Computed values

## Ta₃WRu₂ (101) (P4/mmm), film 6.0 angstroms in thickness
PET-MAD-S 1.6 (machine-learned potential) results
surface energy: 3.28 J/m2

## Pd₅Te (010) (Cmmm), film 11.5 angstroms in thickness
DFT (PBEsol) results
surface energy: 1.77 J/m2

## SrAl (11-20) (R-3m), film 8.9 angstroms in thickness
r2SCAN+rVV10 results
surface energy: 0.81 J/m2

## Nb₅V (100) (C2/m), film 14.5 angstroms in thickness
DFT (r2SCAN) results
surface energy: 2.29 J/m2

## Ti₅AlSn₂ (101) (I4/mcm), film 11.5 angstroms in thickness
DFT (PBEsol) results
surface energy: 1.85 J/m2

## SrSnS₂ (100) (P2₁/m), film 8.4 angstroms in thickness
DFT (PBEsol) results
surface energy: 0.50 J/m2

## Ca₂CdAsBi (110) (Cmc2₁), film 8.6 angstroms in thickness
DFT (r2SCAN) results
surface energy: 0.78 J/m2

## LiCl (110) (F-43m), film 3.8 angstroms in thickness
LAK results
remark: doubtful: it includes the strain energy of another functional's geometry
surface energy: 0.30 J/m2